First-principles data

alpha-SnO (space group P4/nmm), vacancy of O, net spin 0 μB at charge +2 and 1 μB at charge +1 by DD-r2SCAN + one-dimensional multiphonon theory with HSE06 coupling (remark: one charge is never the lowest (negative U); such values missed their lab check badly, and real capture can be far faster) -> direct multiphonon hole capture cross-section at 300 K, charge state +1 2.3e-16 cm²